Simulation summary

1. Rh [Fm3̄m, #225], Ga_Rh center: r²SCAN Ω_rel (supercell size: 216 sites) 0.2 Å^3, distance from the point-defect atom to the closest rhodium atom 2.69 angstrom, Q_Bader(Ga), defect atom 0.68 e
2. Al₀.₇₅Sc₀.₂₅N in the zinc blende structure with calcium occupying 6.25% of the cation sites and compensating vacancies at 2.08% of the nitrogen sites, fully relaxed Al₃₃Sc₁₂Ca₃N₄₇ supercell, one special quasi-random structure: LDA (remark: not checked against measurements) unit-cell dimension a 4.500 angstrom
3. monoclinic P21/c HfO₂ with 6.25% cation-site Ba doping and 3.12% of O sites vacant for charge compensation, coherent with the (001) plane of the polar phase at 0% biaxial strain, in its own most stable orientation, one SQS supercell (Hf₃₀Ba₂O₆₂): HSE06 on r2SCAN+rVV10 geometries (remark: not checked against measurements) computed band gap E_g (counting any defect levels) 5.0 eV
4. pair of neutral Sc and Hg atoms in vacuum, energies in the center-of-mass system, collision at zero impact parameter, lowest state found: scalar-relativistic CCSD(T) (remark: not checked against measurements) apsis of the collision at 1 eV 2.415 angstrom, apsis of the collision at 3 eV 2.122 angstrom, apsis of the collision at 10 eV 1.768 angstrom, apsis of the collision at 30 eV 1.450 angstrom, apsis of the collision at 100 eV 1.132 angstrom
5. pair of neutral Al and Pt atoms in vacuum, lowest-energy electronic solution found, vs. two non-interacting atoms: scalar-relativistic PBE0 (remark: not checked against measurements) interaction energy at a separation of 0.6 Å 812.8 eV, interaction energy at a separation of 0.7 Å 479.5 eV, interaction energy at a separation of 0.8 Å 294.4 eV
6. gaseous CoCp(C2H4)2, name: (cyclopentadienyl)bis(ethylene)cobalt: ωB97M-V//ωB97X-D3(BJ) (remark: spin-contaminated) contribution of cobalt 3d atomic orbitals to the molecular orbital holding the excess electron in the relaxed anion 73 %, contribution of carbon 2p atomic orbitals to the molecular orbital holding the excess electron in the relaxed anion 24 %, r_rms of the extra electron's orbital in the relaxed anion 1.5 angstrom
7. polar o-phase (Pca21) Hf₀.₅Zr₀.₅O₂ (111) film with 5 layers of metal ions and vacuum on both sides, P ∥ c, alternating Hf/Zr planes, 1×2 cell, 3 OH⁻ (+ face) and 3 H⁺ (− face) adsorbed per 91 Å²: PBEsol on r2SCAN+rVV10 geometries (remark: not checked against measurements) relative energy of the parent bulk polymorph, referenced to bulk monoclinic P21/c 55.2 meV per cation
8. anatase TiO2 with 1 In for Ti and 1 interstitial Li in 8 formula units, lowest arrangement found, stress-free, space group Cm, the ideal anatase cell's axes a ≤ b: LDA (remark: not checked against measurements) length of lattice vector a 3.780 angstrom, unit-cell dimension b 3.817 angstrom, lattice parameter c 9.621 angstrom, V/f.u. 34.70 Å^3, max. cell-angle deviation from 90° 0.1 deg